Calculated properties

Compound & Symmetry & Method & Total magnetic moment per atom [μB/atom] \\
\hline
yttrium hafnium zirconium oxide Y$_2$Hf$_2$Zr$_3$O$_{13}$ & P1 & PBE & 0.0 \\